First-principles data

Task: estimate the HSE06 result for $\mathrm{Mg_{Al}}$ in α-Al$_{2}$O$_{3}$ (R$\bar{3}$c, No. 167) (charge +1, spin 1, about C1 symmetry, nucleus: O with 3 Al at 1.87 to 2.05 Å and 1 Mg at 2.36 Å, with the most spin).
Answer: atomic p spin population ρ$_{p}$ (PAW sphere) 0.598 electrons

Q: What does HSE06 give for Ti on Hf's site next to a vacancy of O in monoclinic HfO2 (P21/c) (charge +1, spin 1/2, on the O site with 3 Hf at a mean 2.08 Å, about C1 symmetry, nucleus: O with 1 Ti at 1.96 Å and 2 Hf at 2.09 to 2.15 Å, 1.96 Å from the atom with the most spin)?
A: The atomic p spin population ρ$_{p}$ (PAW sphere) is -0.011 electrons.

Q: What does HSE06 give for $\mathrm{Pt_{i}}$ in alpha-quartz SiO$_{2}$ (P3$_{2}$21, No. 154) (charge -1, spin 1/2, about C1 symmetry, nucleus: O with 2 Si at 1.60 to 1.86 Å and 1 Pt at 2.35 Å, 2.35 Å from the atom with the most spin) (remark: this charge is never the stable one)?
A: The atomic p spin population ρ$_{p}$ (PAW sphere) is 0.153 electrons.

Task: estimate the HSE06 result for $\mathrm{Ga_{Hf}}$ in hafnium zirconium oxide (HfZrO$_{4}$) (Pc, No. 7) (polar orthorhombic phase, Hf and Zr in alternate (001) planes, charge +1, spin 1, about C1 symmetry, nucleus: O with 1 Hf at 2.02 Å, 1 Zr at 2.12 Å and 1 O at 2.26 Å, 2.86 Å from the atom with the most spin) (remark: a lower, rearranged state exists).
Answer: atomic p spin population ρ$_{p}$ (PAW sphere) 0.501 electrons